Calculated properties

Calculations on the reaction Co(EtCp)2(g) + AlCl3(g) + 13/2 H2(g) → CoAl(s) + 7 C2H4(g) + 3 HCl(g) with ωB97M(2) with measured sublimation enthalpies and rev-vdW-DF2's formation energy of the solid (remark: the same calculation in ωB97M-V missed its lab check) yield a reaction enthalpy at 298 K of 5.27 eV. Calculations on the reaction Ni(EtCp)2(g) + 2 SiH2I2(g) → NiSi2(s) + 2 cyclo[C(CHCH3)CHCHCHCH](g) + 3 H2(g) + 2 I2(g) with ωB97M(2) with measured sublimation enthalpies and rev-vdW-DF2's formation energy of the solid (remark: the same calculation in ωB97M-V missed its lab check) yield a reaction enthalpy at 298 K of 4.06 eV. With ωB97M-V with measured sublimation enthalpies, we obtain for the reaction Ir(C2H4)2(acac)(g) + 21/4 O2(g) → Ir(s) + 2 C2H4(g) + 4 CO2(g) + CO(g) + 7/2 H2O(g) (acac: acetylacetonate) (remark: this method missed its lab check) a reaction enthalpy at 298 K of -22.10 eV. Calculations on the reaction Co(acac)2(g) + 16/3 O3(g) → Co(s) + 10 CO2(g) + 7 H2(g) (acac: acetylacetonate) with ωB97M-V with measured sublimation enthalpies (remark: this method missed its lab check) yield a reaction enthalpy at 298 K of -41.97 eV. With ωB97M-V with measured sublimation enthalpies and rev-vdW-DF2's formation energy of the solid, we obtain for the reaction 3 Al(C2H5)3(g) + 1/2 [NiCl2]2(g) → NiAl(s) + 2 Al(C2H5)2Cl(g) + 5/2 C2H4(g) + 5/2 C2H6(g) (remark: this method missed its lab check) a reaction enthalpy at 298 K of -3.87 eV. Calculations on the gas-to-solid reaction forming one W(s) from WCl6(g) and 3/2 CH3OH(g), with 3/2 CO(g) and 6 HCl(g) as by-products with ωB97M-V with measured sublimation enthalpies (remark: this method missed its lab check) yield a reaction enthalpy at 298 K of 1.03 eV. Calculations on the reaction Sc(Me-amd)3(g) + SiH4(g) → ScSi(s) + 3 C2H2(g) + 6 HCN(g) + 19/2 H2(g) (Me-amd: N,N'-dimethylacetamidinate) with ωB97M-V with measured sublimation enthalpies and rev-vdW-DF2's formation energy of the solid (remark: this method missed its lab check) yield a reaction enthalpy at 298 K of 18.04 eV.